Simulation summary

[HSE06] baddeleyite-type hafnium(IV) oxide, hafnium-site manganese, net charge -1, spin quantum number 2, approx. C1 local symmetry: net spin on all the Hf atoms = 0.03 electrons, net spin on all the Mn atoms = 3.85 electrons, net spin on all the O atoms = 0.12 electrons